Calculated properties

r²SCAN run on Ga2STe2 in Imm2, #44 finished: longest distance from Te to its first shell of neighbours = 2.669 Å